Computed values

gaseous Ir(EtCp)(CO)2, name: dicarbonyl(ethylcyclopentadienyl)iridium by binary-encounter-Bethe (BEB) theory on Hartree-Fock orbitals with an ωB97M-V threshold (remark: not checked against measurements; Hartree-Fock's electronic state may differ from DFT's) -> total electron-impact ionization cross section at 50 eV 23.5 Å², total electron-impact ionization cross section at 70 eV 25.4 Å², total electron-impact ionization cross section at 100 eV 25.2 Å², total electron-impact ionization cross section at 200 eV 20.6 Å², total electron-impact ionization cross section at 500 eV 12.4 Å², total electron-impact ionization cross section at 1000 eV 7.59 Å²
gaseous MoCpMe(CO)3, name: tricarbonyl(cyclopentadienyl)(methyl)molybdenum by binary-encounter-Bethe (BEB) theory on Hartree-Fock orbitals with an ωB97M-V threshold (remark: not checked against measurements; Hartree-Fock's electronic state may differ from DFT's) -> total electron-impact ionization cross section at 50 eV 23.7 Å², total electron-impact ionization cross section at 70 eV 25.7 Å², total electron-impact ionization cross section at 100 eV 25.5 Å², total electron-impact ionization cross section at 200 eV 20.9 Å², total electron-impact ionization cross section at 500 eV 12.6 Å², total electron-impact ionization cross section at 1000 eV 7.71 Å²
gaseous Ir(MeCp)(C2H4)2, name: bis(ethylene)(methylcyclopentadienyl)iridium by binary-encounter-Bethe (BEB) theory on Hartree-Fock orbitals with an ωB97M-V threshold (remark: not checked against measurements; Hartree-Fock's electronic state may differ from DFT's) -> total electron-impact ionization cross section at 50 eV 28.4 Å², total electron-impact ionization cross section at 70 eV 30.0 Å², total electron-impact ionization cross section at 100 eV 29.1 Å², total electron-impact ionization cross section at 200 eV 23.1 Å², total electron-impact ionization cross section at 500 eV 13.6 Å², total electron-impact ionization cross section at 1000 eV 8.22 Å²
gaseous Al(C5Me5)Me, name: methyl(pentamethylcyclopentadienyl)aluminium by binary-encounter-Bethe (BEB) theory on Hartree-Fock orbitals with an ωB97M-V threshold (remark: not checked against measurements) -> total electron-impact ionization cross section at 50 eV 29.0 Å², total electron-impact ionization cross section at 70 eV 30.3 Å², total electron-impact ionization cross section at 100 eV 29.1 Å², total electron-impact ionization cross section at 200 eV 22.7 Å², total electron-impact ionization cross section at 500 eV 13.1 Å², total electron-impact ionization cross section at 1000 eV 7.90 Å²
gaseous SnMe3(Me-amd), name: (N,N'-dimethylacetamidinato)trimethyltin by binary-encounter-Bethe (BEB) theory on Hartree-Fock orbitals with an ωB97M-V threshold (remark: not checked against measurements) -> total electron-impact ionization cross section at 50 eV 25.6 Å², total electron-impact ionization cross section at 70 eV 27.1 Å², total electron-impact ionization cross section at 100 eV 26.2 Å², total electron-impact ionization cross section at 200 eV 20.6 Å², total electron-impact ionization cross section at 500 eV 12.0 Å², total electron-impact ionization cross section at 1000 eV 7.25 Å²
gaseous SiMe2Cl, name: chlorodimethylsilicon by binary-encounter-Bethe (BEB) theory on Hartree-Fock orbitals with an ωB97M-V threshold (remark: not checked against measurements) -> total electron-impact ionization cross section at 50 eV 11.8 Å², total electron-impact ionization cross section at 70 eV 12.2 Å², total electron-impact ionization cross section at 100 eV 11.7 Å², total electron-impact ionization cross section at 200 eV 8.97 Å², total electron-impact ionization cross section at 500 eV 5.12 Å², total electron-impact ionization cross section at 1000 eV 3.07 Å²
gaseous SiMe2(NiPr2), name: (diisopropylamido)dimethylsilicon by binary-encounter-Bethe (BEB) theory on Hartree-Fock orbitals with an ωB97M-V threshold (remark: not checked against measurements) -> total electron-impact ionization cross section at 50 eV 25.6 Å², total electron-impact ionization cross section at 70 eV 27.1 Å², total electron-impact ionization cross section at 100 eV 26.3 Å², total electron-impact ionization cross section at 200 eV 20.7 Å², total electron-impact ionization cross section at 500 eV 12.0 Å², total electron-impact ionization cross section at 1000 eV 7.26 Å²
gaseous InMe(NHMe), name: methyl(methylamido)indium by binary-encounter-Bethe (BEB) theory on Hartree-Fock orbitals with an ωB97M-V threshold (remark: not checked against measurements) -> total electron-impact ionization cross section at 50 eV 12.0 Å², total electron-impact ionization cross section at 70 eV 12.7 Å², total electron-impact ionization cross section at 100 eV 12.3 Å², total electron-impact ionization cross section at 200 eV 9.92 Å², total electron-impact ionization cross section at 500 eV 5.96 Å², total electron-impact ionization cross section at 1000 eV 3.66 Å²
gaseous TaF, name: tantalum monofluoride by binary-encounter-Bethe (BEB) theory on Hartree-Fock orbitals with an ωB97M-V threshold (remark: not checked against measurements; its ionization threshold is unsure; Hartree-Fock's electronic state may differ from DFT's) -> total electron-impact ionization cross section at 50 eV 6.17 Å², total electron-impact ionization cross section at 70 eV 6.28 Å², total electron-impact ionization cross section at 100 eV 6.01 Å², total electron-impact ionization cross section at 200 eV 4.79 Å², total electron-impact ionization cross section at 500 eV 2.88 Å², total electron-impact ionization cross section at 1000 eV 1.77 Å²
gaseous Ta(NMe2)4, name: tetrakis(dimethylamido)tantalum by binary-encounter-Bethe (BEB) theory on Hartree-Fock orbitals with an ωB97M-V threshold (remark: not checked against measurements; Hartree-Fock's electronic state may differ from DFT's) -> total electron-impact ionization cross section at 50 eV 34.1 Å², total electron-impact ionization cross section at 70 eV 36.3 Å², total electron-impact ionization cross section at 100 eV 35.4 Å², total electron-impact ionization cross section at 200 eV 28.2 Å², total electron-impact ionization cross section at 500 eV 16.6 Å², total electron-impact ionization cross section at 1000 eV 10.1 Å²
gaseous V(NMe2)4, name: tetrakis(dimethylamido)vanadium by binary-encounter-Bethe (BEB) theory on Hartree-Fock orbitals with an ωB97M-V threshold (remark: not checked against measurements; Hartree-Fock's electronic state may differ from DFT's) -> total electron-impact ionization cross section at 50 eV 32.2 Å², total electron-impact ionization cross section at 70 eV 34.4 Å², total electron-impact ionization cross section at 100 eV 33.8 Å², total electron-impact ionization cross section at 200 eV 27.2 Å², total electron-impact ionization cross section at 500 eV 16.1 Å², total electron-impact ionization cross section at 1000 eV 9.82 Å²
gaseous InMe(NMe2)2, name: bis(dimethylamido)(methyl)indium by binary-encounter-Bethe (BEB) theory on Hartree-Fock orbitals with an ωB97M-V threshold (remark: not checked against measurements) -> total electron-impact ionization cross section at 50 eV 21.3 Å², total electron-impact ionization cross section at 70 eV 22.7 Å², total electron-impact ionization cross section at 100 eV 22.3 Å², total electron-impact ionization cross section at 200 eV 18.0 Å², total electron-impact ionization cross section at 500 eV 10.7 Å², total electron-impact ionization cross section at 1000 eV 6.55 Å²
gaseous Ag(NH3), name: amminesilver by binary-encounter-Bethe (BEB) theory on Hartree-Fock orbitals with an ωB97M-V threshold (remark: not checked against measurements; Hartree-Fock's electronic state may differ from DFT's) -> total electron-impact ionization cross section at 50 eV 8.55 Å², total electron-impact ionization cross section at 70 eV 8.84 Å², total electron-impact ionization cross section at 100 eV 8.61 Å², total electron-impact ionization cross section at 200 eV 7.05 Å², total electron-impact ionization cross section at 500 eV 4.33 Å², total electron-impact ionization cross section at 1000 eV 2.68 Å²